DFT results

Crystal	Symmetry	System	Functional	Remark	ΔEf [eV]
RaHfO3	Pm-3m	neutral O interstitial, 35-atom cell, from the pure elements	HSE06	doubtful: it includes the strain energy of another functional's geometry	4.37